First-principles data

| Compound | Space group | Method | Remark | Excess enthalpy over a mechanical mixture of Pmn21 Na3AsS4 and Pmn21 Na3PS4 [meV/atom] |
|---|---|---|---|---|
| AsNa6PS8 | Pm | HSE06 hybrid DFT | doubtful: it includes the strain energy of another functional's geometry | 0.382 |